- hexagonal Cu$_{5}$In intermetallic (space group #187): r²SCAN+SOC D(E) averaged from about 0.2 eV below to about 0.2 eV above E$_{F}$ 0.264 states/eV per atom
- Heusler MnCo$_{2}$Ge, at 2.5 GPa: r2SCAN D(E) averaged from about 0.2 eV below to about 0.2 eV above E$_{F}$ 0.313 states/eV per atom, ⟨v$_{F}$⟩ 5.441 10⁵ m/s, near-E$_{F}$ spin polarization 81.39 %, maximum atom-resolved spin moment 3.226 Bohr magnetons [measured: MnCo2Ge (L21, Fm-3m) at ambient pressure: ordered moment = 3.6 μB (for Mn)]